At the GGA-PBEsol level, Pb6 Se5 Te1 (P-3m1, #164) (remark: doubtful: the gap is so narrow that the bands may be inverted) shows a hole mass (harmonic mean over directions) of 0.100 m_e. According to rVV10, C5H8Cl8Ta2O5 (P21/c, #14) (remark: doubtful) has a hole mass (harmonic mean over directions) of 8.590 m_e. According to GAM, Cd3 Mg3 S4 Se2 (P3m1, #156) (-3% biaxial strain in the (0001) plane) has a hole mass (harmonic mean over directions) of 0.511 m_e, an energy relative to the unstrained cell of 14.68 meV/atom and a mean in-plane stress, positive in tension of -2.885 GPa. According to GGA-PBEsol, LuGaB2O6 (R-3) (+3% biaxial strain in the (0001) plane, other dimensions held) has a hole mass (harmonic mean over directions) of 2.018 m_e, an energy relative to the unstrained cell of 24.31 meV/atom and a mean in-plane stress, positive in tension of 12.83 GPa. At the PBEsol+D3 level, CO2-III (Cmce) shows a hole mass (harmonic mean over directions) of 2.422 m_e. At the MS-PBEl level, Ba1 Mn1 O8 S2 (R-3, #148) (remark: doubtful) shows a hole mass (harmonic mean over directions) of 3.802 m_e. At the non-SCC DFTB+LJ (tight binding) level, C20H10N2 (P-1) (at 4.5 GPa) (remark: doubtful) shows a hole mass (harmonic mean over directions) of 4.854 m_e. According to r2SCAN+D4, C16H6Cl2N4 (P21/c) (at 3 GPa) has a hole mass (harmonic mean over directions) of 2.036 m_e. According to GGA-PBEsol, Ba1 Cu1 F1 Se1 (P4/nmm, #129) (on the lattice of SrCuSeF) (remark: doubtful) has a hole mass (harmonic mean over directions) of 0.563 m_e. At the r2SCAN meta-GGA level, Pb4 S5 Zn1 (R-3m, #166) shows a hole mass (harmonic mean over directions) of 0.187 m_e. According to r2SCAN meta-GGA, Cu2 Ga2 S5 Zn1 (Cm, #8) has a hole mass (harmonic mean over directions) of 0.723 m_e. According to mBJ, YBiCu2Te4 (P2/m) (remark: doubtful) has a hole mass (harmonic mean over directions) of 0.654 m_e.